Calculated properties

DFT-LDA run on wurtzite gallium antimonide (P63mc) finished: softest optical mode frequency at q = 0 (negative if unstable) = 35.99 1/cm